Calculations on a surface Hf atom (bonded to 6 O and H, and to Si of the adsorbate; 1.6 Å below the adsorbate-free surface's top heavy atom) beside intact adsorbed SiH2 on OH-terminated amorphous HfO2 (6.7 OH nm⁻²) (coverage 0.84 per nm²) with r2SCAN on r2SCAN+rVV10 geometries (remark: one small patch, and a learned potential made the glass; at best metastable, as a reacted form is lower; a bond of the surface opens) yield a net Bader charge of the hafnium atom in the ground state of 2.46 e and an atoms-in-molecules (AIM) charge on Hf with the core vacancy present and its charge counted of 2.41 e.
Calculations on the Hf_{Y}–Al_{Y} center in C-type O3Y2 (charge +1, on the Y site with 6 O at 2.25 to 2.33 Å and the Y site with 6 O at 2.28 Å, atom: Hf with 6 O at 2.02 to 2.19 Å, part of the defect) with r2SCAN meta-GGA yield a net Bader charge on Hf in the ground state of 2.61 e.
With r2SCAN meta-GGA, we obtain for vacancy-mediated migration of Hf in CNb (Fm-3m, no. 225) (on Nb's site, paired with a vacancy of Nb) a QTAIM charge of Hf in the ground-state configuration of 2.04 e, a magnetic moment of Hf in the lowest-energy state of 0 μ_B, a ΔV_rel (ground state) of -0.9 Å^3 and a shortest Hf-C distance in the lowest-energy state of 2.26 Å.
Calculations on vacancy-mediated migration of Hf in MoSi2 (I4/mmm, no. 139) (on Mo's site, paired with a vacancy of Mo) with r2SCAN meta-GGA yield a QTAIM charge of Hf in the ground-state configuration of 1.21 e, a magnetic moment of Hf in the lowest-energy state of 0 μ_B, a ΔV_rel (ground state) of 3.7 Å^3, a shortest Hf-Si distance in the lowest-energy state of 2.63 Å and a shortest Hf-Mo distance in the lowest-energy state of 3.21 Å.
With r2SCAN on r2SCAN+rVV10 geometries, we obtain for a Hf atom (bonded to 4 N, and to 2 Ir of the surface) of intact adsorbed Hf(NEtMe)4 on pristine iridium (111) substrate (coverage 0.63 per nm²) a net Bader charge of the hafnium atom in the ground state of 2.28 e, an atoms-in-molecules (AIM) charge on Hf with the core vacancy present and its charge counted of 2.17 e and a change in adsorbate Bader electron population from the ground state to the core-hole state (overestimates electron transfer) of 0.84.
With r2SCAN meta-GGA, we obtain for the La_{Zr}–C_{O} center in ordered Hf0.5Zr0.5O2 (Pc, no. 7) (polar orthorhombic phase, Hf and Zr in alternate (001) planes, charge -1, on the O site with 2 Hf at 2.13 to 2.25 Å and 2 Zr at 2.13 to 2.26 Å) a Bader charge of one Hf atom 4.9 Å from the defect center of 2.65 e.
With r2SCAN on r2SCAN+rVV10 geometries, we obtain for a Hf atom (bonded to 4 Cl, and to 2 S and Zn of the surface) of intact adsorbed HfCl4 on bare zinc-blende ZnS(110) (coverage 0.82 per nm²) a net Bader charge of the hafnium atom in the ground state of 2.35 e.
Calculations on a Hf atom (in C9H24HfN3; bonded to 3 N, and to O of the surface) of the adsorbed product of the step Hf(NEtMe)4 → Hf(NEtMe)3* + NEtMe* on bare α-quartz SiO2(0001), closed by siloxane bridges (coverage 0.70 per nm²) with r2SCAN on r2SCAN+rVV10 geometries (remark: the product may have lower forms) yield a net Bader charge of the hafnium atom in the ground state of 2.38 e, an atoms-in-molecules (AIM) charge on Hf with the core vacancy present and its charge counted of 2.42 e and a change in adsorbate Bader electron population from the ground state to the core-hole state (overestimates electron transfer) of 0.21.